Calculated properties

monoclinic ordered RbBr0.4Cl0.6 (space group C2/m); r²SCAN+rVV10; mean Bader effective charge QB of Rb: 0.85 e; mean Bader effective charge QB of Br: -0.84 e; mean Bader effective charge QB of Cl: -0.85 e